DFT results

crystal & space group & case & method & remark & result \\
\hline
aqueous conversion of [Ta(C5HF6O2)(OH)4] (distorted octahedral, singlet, ligand bound by 2 carbonyl O) to [Ta(C5HF6O2)(OH)4(H2O)] (octahedral, singlet, ligand bound by 1 carbonyl O) & - & balanced by liquid water; ligand, in any protonation state: hexafluoroacetylacetonate & LC-ωPBE-D3(BJ)/SMD//B3LYP-D4 with no outer waters & not checked against measurements & standard Gibbs energy change at 25 °C 26.8 kJ/mol \\
low-density a-InGaZnO$_4$ (ρ = 5.53 g/cm³) & - & In atom (bonded to 5 O; 3.99 Å from the defect) at an O vacancy (charge 0; the missing O was bonded to 1 In, 1 Ga and 2 Zn; nearest metals In at 1.9 Å, Zn at 2.0 Å, Zn at 2.2 Å, Ga at 2.3 Å and Zn at 3.6 Å) & DFT-r2SCAN & not checked against measurements; a learned potential made the glass; with the core hole its sign may differ & initial-state In 1s binding-energy shift (relative to its element's mean in the defect-free film) -0.06 eV; initial-state In 1s binding-energy shift (relative to the same atom without the defect) 0.33 eV \\
Al(NMe2)3 adsorbed on hydroxylated α-Al2O3(0001), with 15.3 bridging OH per nm² & - & molecular adsorption, coverage 0.73 nm⁻² & r2SCAN+rVV10 & - & net Bader charge on the adsorbate 0.13 e; vacuum level shift on adsorption 0.65 eV \\
adsorbed SiCl(CH3)3 on the bare (10$\bar{1}$0) facet of GaN & - & molecular adsorption, coverage 1.01 nm⁻² & rev-vdW-DF2//r2SCAN+rVV10 & not checked against measurements; at best metastable, as a reacted form is lower in r2SCAN+rVV10 & adsorption energy (negative if bound) -0.79 eV \\
NH$_3$ on Mo(110) with 7.1 preadsorbed CO per nm² & - & lateral cell area: 1.12 nm² & rev-vdW-DF2 & - & net Bader charge on the adsorbate 0.14 e; work function change on adsorption -0.76 eV; highest harmonic wavenumber of the adsorbate 3421 cm-1 \\
α-quartz SiO2 & P3221 & Al on Si's site next to F on O's site, charge +1, spin 1/2, about C1 symmetry, nucleus: Al with 3 O at 1.65 to 1.72 Å and 1 F at 1.81 Å, part of the defect, 1.72 Å from the atom with the most spin & DFT-HSE06 & HSE06, which gave the structure, may spread the hole too far; the isotropic part lacks core polarization & principal ²⁷Al hyperfine value (smallest in size) -36.0 MHz; principal ²⁷Al hyperfine value (middle in size) -38.4 MHz; principal ²⁷Al hyperfine value (largest in size) -39.3 MHz \\
wurtzite-structure ZnO with 50% of its cation sites occupied by Mg & - & (0001) thin film under +1% biaxial strain, one quasirandom Zn$_{24}$Mg$_{24}$O$_{48}$ supercell, monodomain state & DFT-PBEsol & not checked against measurements & elastic constant C11 191 GPa; elastic constant C12 107 GPa; elastic constant C13 99 GPa; elastic constant C33 150 GPa; elastic constant C44 47 GPa \\
adsorbed CH$_2$C(O)CHC(CH$_2$)O on the Si-terminated (011) facet of PtSi (axes chosen so that b < a < c) & - & - & rev-vdW-DF2 & this method missed its lab check & formation energy (against CH4(g), H2O(g) and H2(g)) 3.73 eV \\
hexagonal Sn$_4$Au$_3$Li & No. 186 & cell and coordinates from the r²SCAN meta-GGA & DFT-PBEsol & - & ballistic conductance per area (across the (0001) plane) 0.260 ×10¹⁵ S/m²; ballistic conductance per area (across the (10-10) plane) 0.411 ×10¹⁵ S/m²; ballistic conductance per area (across the (11-20) plane) 0.417 ×10¹⁵ S/m²; ballistic conductance per area (across the (10-11) plane) 0.412 ×10¹⁵ S/m² \\
AlN(0001) with its top Al layer fully capped by OH and H$_2$O in a 3:1 ratio & - & Hf atom (bonded to 4 Cl, and to 3 O of the surface) of intact adsorbed HfCl4, adsorbate coverage of 1.00 per nm² & HSE06 ΔSCF on r2SCAN+rVV10 geometries & not checked against measurements; the slab has an unscreened polarization field; the surface is metastable, as it has a lower form; at best metastable, as a reacted form is lower; a bond of the surface opens; less sure for a transition metal in a compound & core-level Hf 4f7/2 binding-energy shift (relative to Hf bonded to 4 Cl in gaseous HfCl4) -2.40 eV \\
nickel disilicide (NiSi$_2$) & - & (221)-oriented surface, fluorite structure, unreconstructed, terrace ending in a whole Si-Ni-Si layer, vicinal to (111), third lowest-energy edge termination in PBEsol at midway chemical potentials, whose least coordinated atom is Si with 4 neighbours, with 1 more Si atom per period than the crystal and its terraces would have & r2SCAN+rVV10 on rescaled PBEsol geometries & not checked against measurements & surface energy (chemical potentials midway between the pure elements' limits) 1.68 J/m2 \\
L12 Rh$_3$Ti & - & cell and coordinates from the r²SCAN meta-GGA & HSE06 + Boltzmann transport with a constant mean free path & not checked against measurements & transverse orbital magnetoresistance Δρ/ρ (averaged over three axes, with field times mean free path at 100 T nm) 0.28 %; transverse orbital magnetoresistance Δρ/ρ (averaged over three axes, with field times mean free path at 1000 T nm) 15 %; longitudinal orbital magnetoresistance Δρ/ρ (averaged over three axes, with field times mean free path at 100 T nm) 0.097 %; longitudinal orbital magnetoresistance Δρ/ρ (averaged over three axes, with field times mean free path at 1000 T nm) 2.8 % \\